Computed values

The (011) surface of TiCo2B4 (space group Immm) (ending in half a plane of Ti over Co) was studied in r2SCAN, where its surface formation energy equals 3.76 J/m^2.

A H interstitial (H_i) in CaGeO3 wollastonite was studied in DD-RSH-CAM, where its (-/+) thermodynamic transition level above the valence band edge equals 5.83 eV and its (-/+) thermodynamic transition level below the conduction band edge equals 2.09 eV.

A neutral O vacancy defect (VO) in Li3TaO4 (space group P2/c) (Wyckoff site 4g, x = 0.43, y = 0.39, z = 0.57, oxygen-rich environment) was studied in r2SCAN, where its E_form equals 6.56 eV.

A Nb vacancy defect (VNb) in foordite (SnNb2O6) was studied in r2SCAN with HSE06 band edges, where its FWHM at 300 K of the luminescence from electron capture by a centre of charge 0 equals 0.56 eV.